DFT results

the second transition state for H3PO4-assisted hydrolysis of the Si–N bond in the SiCN cluster model SiF3-N(CH3)2 in aqueous solution (3 further explicit waters, etchant at 1 mol/L, associative path; at this point: Si-O forms) was studied in ωB97M-V/SMD//B3LYP-D4, where its Wiberg bond index (WBI) for the Si-N bond to the departing group equals 0.47, its IAO charge on the central Si atom equals 1.99 e, its leaving-nitrogen IAO charge equals -0.49 e and its WBI of the forming Si–O bond equals 0.05. the fourth intermediate in the aqueous cleavage of the Si-N bond of SiCl(OH)2-NHSiH3 (a cluster model of nitride with leftover Cl) by HF with H3PO4 (3 further explicit waters, etchant at 1 mol/L, its parts already together, associative path; at this point: adduct) was studied in ωB97M-V/SMD//B3LYP-D4, where its Wiberg bond index (WBI) for the Si-N bond to the departing group equals 0.44, its IAO charge on the central Si atom equals 1.79 e, its leaving-nitrogen IAO charge equals -0.94 e and its WBI of the newly formed Si–F bond equals 0.59. the first intermediate of F⁻ attack on the Si-N bond of the silicon nitride cluster model Si(NH2)2(OH)-NHSiH3 in aqueous solution (4 further explicit waters, etchant at 1 mol/L, associative path; at this point: adduct) was studied in ωB97M-V/SMD//B3LYP-D4, where its Wiberg bond index (WBI) for the Si-N bond to the departing group equals 0.73, its IAO charge on the central Si atom equals 1.78 e, its leaving-nitrogen IAO charge equals -1.18 e and its WBI of the newly formed Si–F bond equals 0.39. Within ωB97M-V/SMD//B3LYP-D4, the third intermediate in the aqueous cleavage of the Si-N bond of Si(NH2)F2-N(SiH3)2 (a cluster model of silicon nitride) by HF with HCl (3 further explicit waters, etchant at 1 mol/L, its parts already together, associative path; at this point: adduct) is found to have a Wiberg bond index (WBI) for the Si-N bond to the departing group of 0.47, an IAO charge on the central Si atom of 1.92 e, a leaving-nitrogen IAO charge of -1.08 e and a WBI of the newly formed Si–O bond of 0.46.